bare copper(100), (dimethylamino)trimethylsilane adsorbed, 1.01 nm² supercell / r2SCAN+rVV10 / shortest N–Cu distance between the molecule and the surface (N in the molecule, Cu in the surface): 2.26 angstrom / adsorption-induced elongation of the molecule's longest-stretched Si-N bond: 4 % / adsorbate net charge from Bader analysis: -0.02 e